Compound  System  Functional  Remark  Result
non-crystalline InGaZnO4  Zn atom (neighbours O at 1.89, 1.89 and 1.98 Å; H at 1.70 Å; nearest metal Ga at 3.12 Å; 1.7 Å from the defect) at interstitial H (charge 0; as H on metal; nearest metals Zn at 1.7 Å, Zn at 1.7 Å, Ga at 3.1 Å, Ga at 3.2 Å and Zn at 3.4 Å)  r2SCAN meta-GGA  a learned potential made the glass; the structure isn't a minimum in HSE06; this form is never the stable one in HSE06  atomic s spin population ρs in the PAW sphere -0.007 electrons; p spin population ρp inside the atom's PAW sphere 0.012 electrons; d-projected spin population within the atomic PAW sphere 0.055 electrons
amorphous SiO2 with 4.1 OH/nm²  reaction [C4H7O2]* + HfCp(NMe2)3 → NMe2* + [C4H7O2]Hf(C5H5)(NMe2)2 (HfCp(NMe2)3 = (cyclopentadienyl)tris(dimethylamido)hafnium) at a full inhibitor layer of butanoic acid (bound by nPrCOOH + OH* → C4H7O2* + H2O; 3.4 per nm²), less one molecule per cell,, A = 1.45 nm² per cell  ωB97M-V//r2SCAN+rVV10  not checked against measurements; a higher saddle may lie on the way; an unconfirmed saddle; one patch of a glass that a learned potential made; the slab has a lower form  transition-state energy relative to the separated reactants 0.25 eV; barrier height measured from the adsorbed state 1.56 eV
wurtzite-structure AlN with 16.7% of its cation sites occupied by B  (0001) film, +2% epitaxial strain, one Al40B8N48 SQS supercell  r2SCAN+rVV10  not checked against measurements  piezoelectrically stiffened longitudinal sound velocity along the c axis 10.99 km/s
SiBr3* on Si-terminated t-MoSi2(112)  -  rev-vdW-DF2  -  minimum Si-Si bond length between adsorbate and surface 2.34 Å; longest intra-adsorbate Br-Si bond length 2.25 Å